formula, symmetry, theory, B_0 [GPa]
monoclinic lead magnesium nickel oxide (PbMg7Ni16O32), "C2, #5", r2SCAN+U, 165